DFT results

Within HSE, Cd on the Si site (Cd_Si) in beta-Si₃N₄ (M_tot = 2 μ_B at q = 0, M_tot = 1 μ_B at q = -1) (remark: the spin is unsure) is found to have a (−/0) thermodynamic transition level above the valence band edge of 0.70 eV and a (−/0) thermodynamic transition level below the conduction band edge of 5.07 eV.
The initial uptake of bis(tert-butylimido)bis(dimethylamido)molybdenum after the inhibitor aniline (100 Pa; a full layer wherever it stays) on pristine TiN(100) against an amorphous Al₂O₃ surface carrying 7.2 OH groups per nm² (precursor partial pressure 10 Pa) was studied in transition-state theory on r²SCAN+rVV10 (no better than guessing on published processes) (remark: this method missed its lab check on sticking probabilities; first steps on ideal surfaces, not a film's selectivity; one patch of a glass that a learned potential made; the slab has a lower form; this approach missed its lab check on selectivity; uptake on TiN(100) may be too low), where its lg of the uptake rate on TiN(100) relative to that on Al₂O₃, at 150 °C equals -68.8.
B₂H₆ on an otherwise clean Pt(111) surface (coverage 0.94 per nm², reacted: split into B2H3 (on Pt) and 3 × H (on Pt), 4 B-H bonds opened) was studied in vdW-DF2, where its d_min(B_ads-Pt_surf) equals 2.12 Å.
Within r²SCAN+rVV10, Y-doped wurtzite Ga₀.₇₅Sc₀.₂₅N with Y on 2.08% of cation sites (fully relaxed Ga₃₅Sc₁₂YN₄₈ supercell, one special quasi-random structure) (remark: not checked against measurements) is found to have a static relative permittivity εr normal to c at constant strain of 10.53 and a static relative permittivity εr along c at constant strain of 12.79.
Within r²SCAN, H trapped at a vacancy of P in MoP in P-6m2 (H next to 3 Mo and 1 P, including the vacancy's formation, H taken from H2 gas, removed P referred to the pure element) (remark: not checked against measurements) is found to have a solution energy without ZPE correction of 2.90 eV and a heat of solution with zero-point correction of 2.89 eV.
Within PBEsol on HSE06 geometries, the model's 22 Al atoms bonded to four O in the amorphous Al2O3 in a stack of amorphous Al2O3 on bixbyite In2O3(001) (remark: atoms' shifts narrowly missed their lab check; one small model of the interface; the frozen core made Al's shifts 12% off in test molecules) is found to have a mean initial-state Al 2p binding energy shift relative to the average in the amorphous Al₂O₃ interior of -0.14 eV, a lowest initial-state shift ΔEB of the Al 2p level relative to its mean in the interior of the amorphous Al₂O₃ of -1.00 eV and an upper end of the range of initial-state Al 2p binding-energy shifts from the average line inside the a-Al₂O₃ of 0.39 eV.
Within r²SCAN on r²SCAN+rVV10 geometries, a C atom (in CO; bonded to O, and to 3 Ir of the surface) of reacted Mo(CO)6 (split into C5MoO5 (on Ir and O) and CO (on Ir)) on (111) surface of iridium with 25% of its fcc hollows occupied by oxygen in a 2×2 superstructure (adsorbed at a surface density of 0.98 × 10¹⁴ per cm²) (remark: other products may be lower) is found to have a ground-state Bader charge of C of 0.79 e, a Bader charge on C in the core-hole state, including the charge of the hole of 0.04 e and a Bader electrons gained by the adsorbate upon core-hole creation (overestimates the charge transfer) of 1.19.
Within HSE, Ga on the Si site (Ga_Si) in alpha-quartz SiO₂ (charge +1, spin 1, about C1 symmetry, nucleus: Si with 4 O at 1.58 to 1.69 Å, 1.69 Å from the atom with the most spin, the higher in isotropic coupling's size of 2 such) (remark: HSE06, which gave the structure, may spread the hole too far; the isotropic part lacks core polarization) is found to have a ²⁹Si HFC Axx (principal value of smallest magnitude) of 16.0 MHz, an intermediate-magnitude principal value of the ²⁹Si hyperfine tensor of 16.9 MHz and a ²⁹Si A-tensor eigenvalue of greatest magnitude of 17.6 MHz.
the pre-reaction complex of the gas-phase ligand exchange WCl₅ + SiH(CH₃)₃ → WHCl₄ + SiCl(CH₃)₃ (doublet state) was studied in r²SCAN-D4//ωB97X-D3(BJ) (remark: not checked against measurements; strong spin-orbit coupling is left out), where its enthalpy change from the free reactants at 298 K equals -42.1 kJ mol⁻¹.
Within G0W0 from r²SCAN + r²SCAN+rVV10 relaxation energies, Y on the Mo site (Y_Mo) in molybdenite (MoS₂) in P6₃/mmc (remark: a charge may not be stable; less sure for a partly filled d or f shell; a doubtful quasiparticle; not converged with the cell's size; not checked against measurements) is found to have a (3−/2−) thermodynamic transition level above the valence band edge of 1.49 eV.
Within ωB97M-V//r²SCAN+rVV10, a single nitrogen atom adsorbed on the clean α-MoO₃(010) surface (adsorbate surface density 0.77 × 10¹⁸ m⁻²) (remark: not checked against measurements; at best metastable, as a reacted form is lower in r2SCAN+rVV10; a bond of the surface opens) is found to have an adsorption energy (negative if bound) of -1.94 eV and an adsorption energy referenced to half a gas-phase N₂ molecule of 3.07 eV.
the gas-phase EI fragmentation WFCl + e⁻ → [WCl]⁺ + F + 2e⁻ was studied in CCSD(T)//ωB97X-D3(BJ) (remark: not checked against measurements; a ground state's spin is unsure), where its thermochemical threshold at 0 K equals 13.93 eV.
Within GGA-PBEsol, Mg-Ta co-doped wurtzite AlN with 16.7% Mg and 8.33% Ta on the cation sites (fully relaxed, one Al₃₆Mg₈Ta₄N₄₈ SQS, uniform switching through the layered hexagonal (P6_3/mmc) structure) (remark: not checked against measurements) is found to have a ferroelectric switching barrier of 107.9 meV per formula unit, an energy of the polarization-reversed state with respect to the starting state, for a fixed dopant arrangement of 6.4 meV per formula unit and a ½ΔP on switching, c-axis component of 126.1 μC cm⁻².
Within optB88-vdW//rev-vdW-DF2, the dissociation of adsorbed MoO₂Cl₂ into adsorbed MoO₂Cl and Cl on O-precovered Mo(110) (6.2 O atoms per nm²) (periodic surface cell of 1.12 square nanometres) (remark: the same calculation in rev-vdW-DF2 missed its lab check on clean surfaces' barriers; the layer rearranges into a higher form than its reference, and a lower one may exist; an adsorbed state may be short-lived; it may split as it lands; no saddle, and the path may rise further) is found to have a proposed-path barrier height above the adsorbed initial state of 0.05 eV.
Within PBEsol + Boltzmann transport with a constant mean free path, orthorhombic Na₃B₂₀ in Cmmm (r²SCAN geometry, c < a < b setting) (remark: not checked against measurements) is found to have a transverse orbital magnetoresistance Δρ/ρ at Bλ = 100 T nm (averaged over three axes) of 1.8 %, a transverse orbital magnetoresistance Δρ/ρ at Bλ = 1000 T nm (averaged over three axes) of 45 %, a longitudinal orbital MR (three-axis average, field × mean free path = 100 T nm) of 0.43 % and a longitudinal orbital MR (three-axis average, field × mean free path = 1000 T nm) of 8.1 %.
the gas-phase dissociative ionization e⁻ + ReO2Me → ReO2 + CH3⁺ + 2 e⁻ was studied in ωB97M-V//ωB97X-D3(BJ) (remark: not checked against measurements), where its thermochemical threshold at 0 K equals 13.20 eV.